- MgCaSrN6C6O6 in R3, no. 146: HISS volume 10.3 Å³/atom
- TaBa2RbO5 in Immm, no. 71: r²SCAN+D3(BJ)-ATM theoretical smallest direct gap 3.809 eV
- Au4BaSb in F-43m, no. 216: DFT (PBEsol) energy of formation -0.37 eV/atom
- ordered Sn0.9Si0.1 in R3m, no. 160, (0001)-plane biaxial strain: +3%, cell clamped out of plane: r2SCAN meta-GGA density of states within about 0.2 eV of the Fermi level 0.059 states/eV per atom, energy relative to the unstrained cell 19.76 meV/atom, mean in-plane stress, positive in tension 2.913 GPa
- Au3RhV4 in I4/mmm, no. 139: HSE12 theoretical band gap 0.00 eV
- GaAl3N2AsP in Cm, no. 8: RPA@r²SCAN energy of formation -0.67 eV/atom
- Ta3N2S in P63/mmc, no. 194: r2SCAN meta-GGA theoretical band gap 0.00 eV
- PtV in P4/mmm, no. 123, +1% (001) biaxial strain: PET-OMat-S (machine-learned potential) energy relative to the unstrained cell 3.456 meV/atom, mean in-plane stress, positive in tension 3.749 GPa
- Ni2Fe3MnGe2 in Fmmm, no. 69: PET-OMat-S (machine-learned potential) lowest optical phonon at the zone centre (negative if imaginary) 101.9 cm⁻¹
- Sr2Se3 in I41md, no. 109, in the unit cell of Ba2Se3: HSE06 hybrid DFT theoretical smallest direct gap 1.523 eV
- RbCsTeF6 in P3, no. 143, +0.5% (0001) biaxial strain: vdW-DF3-opt1 volume 18.4 Å³/atom
- CdSiAs2 in P-4m2: r2SCAN meta-GGA elastic constant C33 112.9 GPa, elastic constant C44 39.18 GPa, Poisson's ratio (Hill average) 0.302, longitudinal speed of sound in a polycrystal 4.636 km/s, transverse speed of sound in a polycrystal 2.468 km/s, elastic Debye temperature 284.3 K
- chalcopyrite GaAgTe2, uniaxial strain ∥ [110]: -1.5%: evGW@r²SCAN theoretical smallest direct gap 1.328 eV; vs experiment: unstrained GaAgTe2 (chalcopyrite, I-42d): band gap 1.32 eV (300 K)
- PdCaH4 in Immm, no. 71: DFT (PBEsol) highest zone-centre vibration of the computed cell 1934 cm⁻¹
- MgCaSe2 in P4/mmm, no. 123, (100)-plane biaxial strain: -1.5%, cell clamped out of plane: B3LYP theoretical band gap 2.52 eV
- PbAgCsF6 in P312, no. 149: DFT (PBEsol) lowest optical phonon at the zone centre (negative if imaginary) 35.32 cm⁻¹
- PdAu5 in R32, no. 155: r2SCAN meta-GGA energy of formation -0.05 eV/atom
- Cd2Ca2KAs3 in R-3m, no. 166: r²SCAN0 theoretical band gap 1.39 eV
- AlInBP3 in Pmn21, no. 31: PET-OMAD-S (machine-learned potential) (remark: without LO-TO splitting) top optical phonon 675 cm-1
- BaCuSi2 in R-3m: r2SCAN meta-GGA resistivity times mean free path, ρλ (along c) 29.07 10⁻¹⁶ Ω m²
- Sn6SiS2O6 in R3m, no. 160: r²SCAN+rVV10 energy of formation -1.40 eV/atom
- LiY5S8 in I-4, no. 82: DD-r²SCANH theoretical band gap 3.25 eV
- SrMgZnAl2 in Imm2: r2SCAN meta-GGA density 3.377 g/cm³, mean distance to the nearest neighbour 2.788 Å, lattice constant a 4.410 Å, lattice constant b 4.459 Å, lattice constant c 11.56 Å, mean distance from the Zn site to its 5 nearest neighbours 2.686 Å
- InGa3P2As2 in R3m: HSE06 hybrid DFT (remark: doubtful: it includes the strain energy of another functional's geometry) energy of formation -0.41 eV/atom